Calculated properties

When a Ga atom (bonded to 4 O; 3.19 Å from the defect) at interstitial H (charge -1; as a hydroxyl; nearest metals Ga at 2.5 Å, Ga at 2.6 Å, Ga at 2.9 Å, Ga at 3.2 Å and Ga at 3.2 Å) in amorphous form of Ga₂O₃ is calculated with HSE06 on r²SCAN geometries (remark: such values missed their lab check; a learned potential made the glass; it may ionize in a larger cell; metals trap two of the electrons), the quadrupole coupling C_Q of ⁷¹Ga is -15.3 MHz.

We ran r2SCAN on a Ga atom (bonded to 4 O; 3.92 Å from the defect) at an O vacancy with one H 2.9 Å away (charge -1; as H on metal; the missing O was bonded to 4 Ga; the metals nearest to the vacant site are Ga at 1.4 Å, Ga at 1.5 Å, Ga at 2.4 Å, Ga at 3.5 Å and Ga at 3.8 Å) in amorphous oxide of In and Ga in the atomic ratio 1:5 (remark: such values missed their lab check; a learned potential made the glass; metals trap two of the electrons, and in HSE06 such forms are almost never as stable as charge +1) and found that its quadrupole coupling C_Q of ⁷¹Ga is 22.7 MHz and its field-gradient asymmetry η is 0.76.